Formula; Space group; Method; Result
Cs2LiGeCl5; Cmc21, no. 36; r²SCAN+rVV10; "electric field gradient Vzz at Li 0.127 ×10²¹ V/m²; electric field gradient asymmetry η at the lithium nucleus 0.15; size of the Li NMR quadrupolar coupling CQ 0.123 MHz; frequency of the uppermost Li NQR line 0.062 MHz; electric field gradient Vzz at Ge -7.59 ×10²¹ V/m²; electric field gradient asymmetry η at the germanium nucleus 0.27"
Cu2Al2Se3S; C2, no. 5; r²SCAN; "electric field gradient Vzz at Cu -1.40 ×10²¹ V/m²; electric field gradient asymmetry η at the copper nucleus 0.80; size of the Cu NMR quadrupolar coupling CQ 7.44 MHz; frequency of the uppermost Cu NQR line 4.10 MHz; electric field gradient Vzz at Al -0.29 ×10²¹ V/m²; electric field gradient asymmetry η at the aluminum nucleus 0.23"
SrCuF5; C2/c, no. 15; r²SCAN; "electric field gradient Vzz at Sr 2.11 ×10²¹ V/m²; electric field gradient asymmetry η at the strontium nucleus 0.90; size of the Sr NMR quadrupolar coupling CQ 15.5 MHz; frequency of the uppermost Sr NQR line 2.41 MHz; electric field gradient Vzz at Cu 8.37 ×10²¹ V/m²; electric field gradient asymmetry η at the copper nucleus 0.86"
La5FePb3; P63/mcm, no. 193; r²SCAN; "electric field gradient Vzz at Fe -2.79 ×10²¹ V/m²; electric field gradient asymmetry η at the iron nucleus 0.00; electric field gradient Vzz at Pb 22.7 ×10²¹ V/m²; electric field gradient asymmetry η at the lead nucleus 0.72"
HfNbSi2As2; P4mm, no. 99; r²SCAN; "electric field gradient Vzz at Hf -0.84 ×10²¹ V/m²; electric field gradient asymmetry η at the hafnium nucleus 0.00; size of the Hf NMR quadrupolar coupling CQ 68.7 MHz; frequency of the uppermost Hf NQR line 14.7 MHz; electric field gradient Vzz at Nb -4.07 ×10²¹ V/m²; electric field gradient asymmetry η at the niobium nucleus 0.00"
Mg3Ni2Ge3; Cmcm, no. 63; r²SCAN; "electric field gradient Vzz at Ni 2.07 ×10²¹ V/m²; electric field gradient asymmetry η at the nickel nucleus 0.40; size of the Ni NMR quadrupolar coupling CQ 8.11 MHz; frequency of the uppermost Ni NQR line 4.16 MHz"
AgInSnSe3; Cmcm; r²SCAN+rVV10; "electric field gradient Vzz at Sn 14.4 ×10²¹ V/m²; electric field gradient asymmetry η at the tin nucleus 0.95"
PrOs4P12; Im-3, no. 204; r²SCAN; "electric field gradient Vzz at Pr 0.00 ×10²¹ V/m²; electric field gradient Vzz at P -5.66 ×10²¹ V/m²; electric field gradient asymmetry η at the phosphorus nucleus 0.59"
AgMnIrCl6; P-31c, no. 163; r²SCAN+U; "electric field gradient Vzz at Cl 17.6 ×10²¹ V/m²; electric field gradient asymmetry η at the chlorine nucleus 0.75; size of the Cl NMR quadrupolar coupling CQ 34.9 MHz; frequency of the uppermost Cl NQR line 19.0 MHz"
Bi2MgSe4; R-3m, no. 166; r²SCAN+rVV10; "electric field gradient Vzz at Mg 0.23 ×10²¹ V/m²; electric field gradient asymmetry η at the magnesium nucleus 0.00; size of the Mg NMR quadrupolar coupling CQ 1.13 MHz; frequency of the uppermost Mg NQR line 0.339 MHz; electric field gradient Vzz at Bi 1.29 ×10²¹ V/m²; electric field gradient asymmetry η at the bismuth nucleus 0.00"
Ba2LaRhO6; Fm-3m, no. 225; r²SCAN; "electric field gradient Vzz at Ba 0.00 ×10²¹ V/m²; electric field gradient Vzz at La 0.00 ×10²¹ V/m²; electric field gradient Vzz at Rh 0.00 ×10²¹ V/m²; electric field gradient Vzz at O 5.83 ×10²¹ V/m²; electric field gradient asymmetry η at the oxygen nucleus 0.00; size of the O NMR quadrupolar coupling CQ 3.61 MHz"
Rb3Tl3ZnF8; R-3m; r²SCAN; "electric field gradient Vzz at Rb 7.70 ×10²¹ V/m²; electric field gradient asymmetry η at the rubidium nucleus 0.61; size of the Rb NMR quadrupolar coupling CQ 24.9 MHz; frequency of the uppermost Rb NQR line 13.2 MHz; electric field gradient Vzz at Tl 11.9 ×10²¹ V/m²; electric field gradient asymmetry η at the thallium nucleus 0.49"